r2SCAN on HSE06 geometries predicts that Zr_Al-B_Al in wurtzite AlN (P63mc) (charge 0, spin 1/2, about C1 symmetry, nucleus: Al with 4 N at 1.87 to 1.94 Å, 2.89 Å from the atom with the most spin) (remark: the isotropic part lacks core polarization) has an isotropic ²⁷Al hyperfine coupling a of -2.83 MHz and an axial ²⁷Al hyperfine coupling b (A∥ = a + 2b) of 2.99 MHz.

HSE06 predicts that F_O-Ca_Al in alpha-Al2O3 (R-3c) (charge -1, spin 1/2, about C1 symmetry, nucleus: Al with 5 O at 1.81 to 2.04 Å, 2.72 Å from the atom with the most spin) (remark: this charge is never the stable one; the isotropic part lacks core polarization) has an isotropic ²⁷Al hyperfine coupling a of 135 MHz and an axial ²⁷Al hyperfine coupling b (A∥ = a + 2b) of 8.45 MHz.

PBEsol on HSE06 geometries gives H_i-Al_Hf in HfZrO4 (Pc) (polar orthorhombic phase, Hf and Zr in alternate (001) planes, charge +1, spin 1/2, about C1 symmetry, nucleus: Al with 6 O at 1.86 to 2.14 Å and 1 H at 2.13 Å, part of the defect, 2.14 Å from the atom with the most spin) (remark: a lower, rearranged state exists; the isotropic part lacks core polarization) an isotropic ²⁷Al hyperfine coupling a of -11.4 MHz and an axial ²⁷Al hyperfine coupling b (A∥ = a + 2b) of 0.65 MHz.

HSE06 gives Li_Ga-Al_Ga in beta-Ga2O3 (charge +1, spin 3/2, on the Ga site with 4 O at a mean 1.84 Å and the Ga site with 6 O at a mean 2.00 Å, about C1 symmetry, nucleus: Al with 6 O at 1.87 to 2.02 Å, part of the defect, 1.94 Å from the atom with the most spin) (remark: the ground state is unsure; the isotropic part lacks core polarization) an isotropic ²⁷Al hyperfine coupling a of -7.25 MHz and an axial ²⁷Al hyperfine coupling b (A∥ = a + 2b) of 0.42 MHz.